Simulation summary

1. tetragonal CoPtNi3Al5 (#107), +3% equibiaxial strain in (001): DFT (r2SCAN) lattice parameter a 4.149 angstrom, cell length c 28.63 angstrom, crystallographic density Dx 7.616 g/cm³, avg. NN distance rNN 2.496 angstrom, minimum first-shell distance around Al 2.472 angstrom, longest Al bond length in the first coordination shell 2.934 angstrom
2. cubic NbMoRuCo (#216), uniaxial strain ε = -1.2% along [111]: DFT (PBEsol) lattice parameter a 6.072 angstrom, crystallographic density Dx 10.35 g/cm³, avg. NN distance rNN 2.570 angstrom, minimum first-shell distance around Mo 2.550 angstrom, longest Mo bond length in the first coordination shell 2.656 angstrom, ⟨ε⊥⟩ 0.433 %
3. tetragonal CrFe5Al4 (#123), uniaxial strain ε = +1.5% along [001]: DFT (PBEsol) lattice parameter a 2.798 angstrom, cell length c 14.47 angstrom, crystallographic density Dx 6.438 g/cm³, avg. NN distance rNN 2.432 angstrom, minimum first-shell distance around Al 2.445 angstrom, longest Al bond length in the first coordination shell 2.890 angstrom
4. trigonal AgAu2CuIn2 (#156): DFT (r2SCAN) lattice parameter a 4.689 angstrom, cell length c 5.679 angstrom, crystallographic density Dx 12.21 g/cm³, avg. NN distance rNN 2.774 angstrom
5. monoclinic Ru5NiSi6 (#12), uniaxial strain ε = -1% along [010]: DFT (r2SCAN) lattice parameter a 12.28 angstrom, lattice constant b 4.074 angstrom, cell length c 7.108 angstrom, crystallographic density Dx 8.302 g/cm³, avg. NN distance rNN 2.482 angstrom, minimum first-shell distance around Ni 2.461 angstrom
6. rhombohedral BaMgZn2 (#160), uniaxial strain ε = +2% along [0001]: DFT (r2SCAN) lattice parameter a 4.489 angstrom, cell length c 19.16 angstrom, crystallographic density Dx 4.356 g/cm³, avg. NN distance rNN 2.882 angstrom, minimum first-shell distance around Zn 2.592 angstrom, longest Zn bond length in the first coordination shell 2.793 angstrom
7. monoclinic Cd4Cu2S5O (#12): DFT (PBEsol) lattice parameter a 5.562 angstrom, lattice constant b 14.09 angstrom, cell length c 5.506 angstrom, crystallographic density Dx 5.873 g/cm³, avg. NN distance rNN 2.305 angstrom, β (conventional cell) 99.20 °
8. rhombohedral Zn7S5SeTe (#160), uniaxial strain ε = +1% along [0001]: hybrid DFT (HSE06) lattice parameter a 3.927 angstrom, cell length c 68.39 angstrom, crystallographic density Dx 4.497 g/cm³, avg. NN distance rNN 2.386 angstrom, minimum first-shell distance around S 2.344 angstrom, longest S bond length in the first coordination shell 2.390 angstrom